Computed values

compound  case  theory  remark  vertical charge transition level above the VBM of amorphous InGaZn<sub>4</sub>O<sub>7</sub> (charge +1 → +2) [eV]  ionic relaxation energy in charge state +2 after a vertical transition from charge state +1 [eV]  offset ΔQ of the potential energy minima in the configuration coordinate diagram, +2/+1 [amu^½ Å]
an O vacancy near the interface of amorphous Al2O3 on amorphous InGaZn4O7  5.1 Å into the amorphous Al2O3 from interface 2, at a site bonded to 3 Al  HSE06  one site in one model; one charge is only metastable; a lower structure may be missing; this method missed its lab check; includes rebonding  1.53  2.98  9.1
near-interfacial V_O in an amorphous HfO<sub>2</sub>/InGaZn<sub>4</sub>O<sub>7</sub> bilayer, both layers amorphous  distance to interface 2 = 4.0 Å, in a-InGaZn<sub>4</sub>O<sub>7</sub>, nearest neighbors 1 × Ga, 2 × Zn  HSE06  one site in one model; one charge is only metastable; the glass itself may hold the carrier; includes a wider rearrangement of the stack; not converged with the cell's size; a lower structure may be missing; this method missed its lab check; includes rebonding  0.89  2.31  30.0